Task: estimate the r2SCAN result for an O atom (bonded to 1 In, 1 Ga and 2 Zn; 2.90 Å from the defect) (the lower in coupling of 2 such) at interstitial H (charge -1; as H on metal; nearest metals Zn at 1.7 Å, Zn at 1.7 Å, Zn at 2.6 Å, Zn at 2.8 Å and Zn at 3.3 Å) in a-InGaZnO4 (remark: such values missed their lab check; a learned potential made the glass; usually not the lowest form at this charge; includes a lasting rearrangement of the glass).
Answer: quadrupole coupling C_Q of ¹⁷O -2.39 MHz and field-gradient asymmetry η 0.86